compound; case; functional; remark; segregation energy from an interstitial site in bulk Cu (negative if bound) (most stable site) [eV]
B solute atom at the [001] symmetric tilt Σ5 (310) grain boundary in face-centred cubic Cu; A = 0.81 nm² per solute; GGA-PBEsol; the same calculation in r2SCAN missed its lab check; -1.72